cubic WO$_3$, (110) in-plane biaxial strain of -0.8%
functional: LDA
total energy per atom referenced to zero strain: 2.738 meV atom⁻¹
average in-plane normal stress (+ tensile, − compressive): -3.924 GPa